DFT results

We ran r²SCAN on ScHfCo₂ (110) (P4/mmm) (6.6 Å thick film) and found that its surface energy is 2.1 J/m².